Compound & Symmetry & System & Functional & Remark & Defect formation enthalpy ΔH$_{f}$ [eV] \\
\hline
Hf5ZrTiN7 & Cm & neutral N vacancy (site 5 of 7), 42-atom cell, from the pure elements & r2SCAN & doubtful & 3.41 \\